Calculated properties

Formula  Functional  Remark  log10 k_fwd (s⁻¹) at 200 °C  log10 k_fwd (s⁻¹) at 300 °C  log10 k_fwd (s⁻¹) at 400 °C  log10 of the backward rate constant in site⁻¹ s⁻¹ at 300 °C and unit coverages  log10 of the reaction probability per gas-surface collision at 300 °C
elementary step CH3CHCH2* → CH3CCH2* + H* on the N-terminated (10-11) surface of ε-phase TaN  harmonic transition-state theory on rev-vdW-DF2  this method missed its lab check on barriers  5.7  7.0  8.0  1.2  0.0